{"compound": "gas-phase acac-for-silyl exchange Ni(acac)2 + SiH2Cl2 → Ni(SiHCl2)(acac) + Hacac", "system": "Hacac: acetylacetone (enol), acac: acetylacetonate", "method": "ωB97X-D3(BJ)", "length of the reacting H–Si bond in the second reactant [Å]": 1.47, "H–Si Mayer bond order in the second reactant (reacting bond)": 0.94}